DFT results

When Bi3Sb5O14 [P1] is calculated with TPSS (remark: doubtful: it includes the strain energy of another functional's geometry), the enthalpy of mixing ΔH_mix from the P-1 end members Bi4O7 and Sb4O7 is 26.14 meV per atom.